Task: estimate the PET-OMAD-S (machine-learned potential) result for CsLuSSe in R3m.
Answer: Voigt–Reuss–Hill shear modulus 20.99 GPa, Hill-averaged Young's modulus 53.77 GPa, C11 61.93 GPa, C12 30.25 GPa, C13 23.57 GPa and C33 92.64 GPa

Task: estimate the PET-OMat-S (machine-learned potential) result for Ba2Sr2In3GaAl4 in I4mm, no. 107.
Answer: Voigt–Reuss–Hill shear modulus 16.68 GPa, Hill-averaged Young's modulus 42.10 GPa, highest Γ-point phonon frequency of the simulation cell 230.4 cm⁻¹, energy of mixing ΔE_mix (reference states: BaSrGa2Al2 and BaSrIn2Al2, both in space group P4mm) 2.662 meV atom⁻¹, Poisson's ratio (Voigt–Reuss–Hill average) 0.262 and longitudinal wave velocity of the polycrystalline aggregate 3.389 km/s

Task: estimate the PET-MAD-S 1.6 (machine-learned potential) result for SrCa2In3Bi6 in C2/m, no. 12.
Answer: Voigt–Reuss–Hill shear modulus 10.47 GPa, Hill-averaged Young's modulus 28.54 GPa, highest Γ-point phonon frequency of the simulation cell 150.7 cm⁻¹, energy of mixing ΔE_mix (reference states: SrInBi2 and CaInBi2, both in space group P4/mmm) -0.038 meV atom⁻¹, Poisson's ratio (Voigt–Reuss–Hill average) 0.363 and longitudinal wave velocity of the polycrystalline aggregate 2.456 km/s

Task: estimate the PET-MAD-S 1.6 (machine-learned potential) result for Al2NP in Pmn21.
Answer: Voigt–Reuss–Hill shear modulus 65.85 GPa, Hill-averaged Young's modulus 168.4 GPa, Poisson's ratio (Voigt–Reuss–Hill average) 0.278, empirical Vickers hardness estimate 9.943 GPa, longitudinal wave velocity of the polycrystalline aggregate 8.746 km/s and aggregate shear-wave velocity VS 4.846 km/s

Q: What does DFT (PBEsol) give for Cs3GaF6 in P-1, no. 2?
A: The Voigt–Reuss–Hill shear modulus is 5.90 GPa, the Hill-averaged Young's modulus is 16.71 GPa, the highest Γ-point phonon frequency of the simulation cell is 501.8 cm⁻¹, the Poisson's ratio (Voigt–Reuss–Hill average) is 0.417, the longitudinal wave velocity of the polycrystalline aggregate is 2.952 km/s and the aggregate shear-wave velocity VS is 1.115 km/s.

Task: estimate the DFT (PBEsol) result for K2Bi2O5 in P1, no. 1.
Answer: Voigt–Reuss–Hill shear modulus 14.74 GPa, Hill-averaged Young's modulus 37.10 GPa, highest Γ-point phonon frequency of the simulation cell 602.6 cm⁻¹, Poisson's ratio (Voigt–Reuss–Hill average) 0.259, longitudinal wave velocity of the polycrystalline aggregate 2.896 km/s and aggregate shear-wave velocity VS 1.652 km/s

Q: What does PET-OMat-S (machine-learned potential) give for Sr3WO6 in C2/m, no. 12?
A: The Voigt–Reuss–Hill shear modulus is 37.14 GPa, the Hill-averaged Young's modulus is 99.47 GPa, the highest Γ-point phonon frequency of the simulation cell is 765.9 cm⁻¹, the Poisson's ratio (Voigt–Reuss–Hill average) is 0.339, the longitudinal wave velocity of the polycrystalline aggregate is 5.112 km/s and the aggregate shear-wave velocity VS is 2.522 km/s.

Task: estimate the PET-OMat-S (machine-learned potential) result for BeCdSi2Bi4 in I-4, no. 82.
Answer: Voigt–Reuss–Hill shear modulus 19.46 GPa, Hill-averaged Young's modulus 50.40 GPa, C11 58.06 GPa, C12 33.16 GPa, C13 31.93 GPa and C33 58.96 GPa

Task: estimate the DFT (PBEsol) result for KNa2Au3BiSb in R3m, no. 160.
Answer: Voigt–Reuss–Hill shear modulus 15.45 GPa, Hill-averaged Young's modulus 39.43 GPa, C11 52.13 GPa, C12 25.73 GPa, C13 17.68 GPa and C33 41.68 GPa

Q: What does MACE-MPA-0 (machine-learned potential) give for RbAgSeTe2 in C2/c, no. 15?
A: The Voigt–Reuss–Hill shear modulus is 7.23 GPa, the Hill-averaged Young's modulus is 19.64 GPa, the Poisson's ratio (Voigt–Reuss–Hill average) is 0.359, the longitudinal wave velocity of the polycrystalline aggregate is 2.532 km/s, the aggregate shear-wave velocity VS is 1.188 km/s and the Debye characteristic temperature from elastic data is 122.7 K.

Q: What does DFT (PBEsol) give for Rb2MgHgF6 in Fm-3m, no. 225?
A: The Voigt–Reuss–Hill shear modulus is 24.56 GPa, the Hill-averaged Young's modulus is 65.44 GPa, the C11 is 107.5 GPa, the C12 is 43.82 GPa and the C44 is 20.63 GPa.

Task: estimate the PET-OMAD-S (machine-learned potential) result for SrCaPI in R3m.
Answer: Voigt–Reuss–Hill shear modulus 19.24 GPa, Hill-averaged Young's modulus 47.78 GPa, C11 63.58 GPa, C12 16.68 GPa, C13 18.12 GPa and C33 46.76 GPa

Q: What does PET-OMat-S (machine-learned potential) give for Li2RbPSe4 in I-42m?
A: The Voigt–Reuss–Hill shear modulus is 11.61 GPa, the Hill-averaged Young's modulus is 29.77 GPa, the C11 is 41.09 GPa, the C12 is 23.73 GPa, the C13 is 14.11 GPa and the C33 is 27.49 GPa.

Q: What does PET-OMat-S (machine-learned potential) give for Pd2Zn3 in P-3m1, no. 164?
A: The Voigt–Reuss–Hill shear modulus is 27.79 GPa, the Hill-averaged Young's modulus is 76.47 GPa, the C11 is 147.6 GPa, the C12 is 80.35 GPa, the C13 is 68.95 GPa and the C33 is 194.1 GPa.

Task: estimate the PET-MAD-S 1.6 (machine-learned potential) result for MgLa4Al in P4/mmm (remark: doubtful: it relaxed to a cell whose proportions differ from the given one's by over 8%).
Answer: Voigt–Reuss–Hill shear modulus 10.01 GPa, Hill-averaged Young's modulus 27.24 GPa, C11 46.96 GPa, C12 45.38 GPa, C13 30.15 GPa and C33 28.43 GPa

Task: estimate the PET-OMat-S (machine-learned potential) result for Ba4CaTe5 in I4/mmm.
Answer: Voigt–Reuss–Hill shear modulus 16.86 GPa, Hill-averaged Young's modulus 42.37 GPa, C11 49.94 GPa, C12 26.94 GPa, C13 9.87 GPa and C33 67.77 GPa